DFT results

## reaction Ru(dmbd)(CO)3* + O* → Ru(CH3C(CH2)C(CH2)CH2)(CO)3* + OH* on Ru(10-15), dmbd: 2,3-dimethylbutadiene
optB88-vdW//rev-vdW-DF2 results
remark: the same calculation in rev-vdW-DF2 missed its lab check; the barrier may be too low, as DFT didn't follow the whole path; a much lower path may exist
reaction barrier referenced to the separately adsorbed reactants: 2.18 eV

## clean m-HfO₂(1̄11), ligand transfer O* + TiF4 → O-TiF3* + F*, which hands F to a top Hf atom (originally bonded to 6 O), 1.31 nm² surface cell
RPBE//r2SCAN+rVV10 results
remark: not checked against measurements; a higher saddle may lie on the way; the barrier may be largely the molecule's release from another site
ΔE‡ relative to the adsorbed state: -0.06 eV
energy of the TS referenced to the separated reactants: -0.96 eV
activation energy of the reverse reaction: -0.07 eV
overall activation energy, taken as the largest climb from any state to a later one: 0.07 eV

## wurtzite Al0.67Sc0.33N with La on 16.7% of the cation sites, (0001) film at -3% biaxial strain, one quasi-random Al24Sc16La8N48 cell, uniform polarization reversal through the layered hexagonal structure
LDA results
remark: the same calculation in r2SCAN+rVV10 missed its lab check; real films switch at far lower fields
intrinsic Ec from the steepest slope of the path (forward): 39.1 MV/cm
intrinsic coercive field from the maximum slope of the switching path, backward: 40.3 MV/cm

## reaction WHCp2* → WH(Cp)* + (Cp)* on W(110)
harmonic transition-state theory on optB88-vdW//rev-vdW-DF2 results
remark: the same calculation in rev-vdW-DF2 missed its lab check on barriers
200 °C forward rate constant, log10(k/s⁻¹): 10.7
300 °C forward rate constant, log10(k/s⁻¹): 11.0
400 °C forward rate constant, log10(k/s⁻¹): 11.3
log10 of the reverse reaction rate per site in s⁻¹ at unit coverages and 300 °C: 8.3